Simulation summary

When ordered In0.5Ga0.5P0.5As0.5 (Pmm2) (1 + 1 superlattice) is calculated with DFT-r2SCAN, the hole effective mass (harmonic mean over directions) is 0.131 m_e, the Voigt–Reuss–Hill shear modulus is 39.64 GPa, the VRH-averaged elastic modulus E is 100.1 GPa, the VRH Poisson's ratio is 0.262, the estimated Vickers hardness (empirical correlation) is 5.986 GPa and the polycrystalline longitudinal sound velocity is 4.965 km/s.
When AgCuIn2Se2S2 (C2) (1 + 1 superlattice) is calculated with revTPSS (remark: doubtful: it includes the strain energy of another functional's geometry), the ΔHf is -0.34 eV atom⁻¹.
When an ultrathin sheet of Bi2Se2Te (two layers, turned 180°, Se over Te) is calculated with DFT-r2SCAN, the electron affinity (EA) is 4.69 eV.
We ran LAK on Cu2AlInO4 (P3m1) (1 + 1 superlattice) and found that its density of states within about 0.4 eV of the Fermi energy is 0.368 states/eV per atom, its spin polarisation of the electronic states near the Fermi level is -53.56 % and its maximum local spin moment is 0.654 μB.